Simulation summary

entrance-channel complex of the gas-phase CuI + SiCl4 → CuCl + SiCl3I exchange reaction, spin multiplicity 1 / ωB97X-D3(BJ) / Cu-I distance (bond that the reaction breaks) 2.37 Å / Cu-I Mayer bond order (bond that the reaction breaks) 1.06 / Si-Cl distance (bond that the reaction breaks) 2.08 Å / Si-Cl Mayer bond order (bond that the reaction breaks) 1.00 / Cu-Cl distance (bond that the reaction forms) 2.26 Å / Cu-Cl Mayer bond order (bond that the reaction forms) 0.44
the reactant complex of the gas-phase protolysis CuI + (CH3)3CNH2 → Cu((CH3)3CNH) + HI, singlet / ωB97X-D3(BJ) / Cu-I distance (bond that the reaction breaks) 2.38 Å / Cu-I Mayer bond order (bond that the reaction breaks) 1.02 / H-N distance (bond that the reaction breaks) 1.02 Å / H-N Mayer bond order (bond that the reaction breaks) 0.96 / Cu-N distance (bond that the reaction forms) 1.97 Å / Cu-N Mayer bond order (bond that the reaction forms) 0.50